First-principles data

## Ti3GaC in C2/m, no. 12, (110) facet, slab thickness = 11.8 Å
HSE06 results
remark: doubtful: it includes the strain energy of another functional's geometry
surface energy: 2.59 J m-2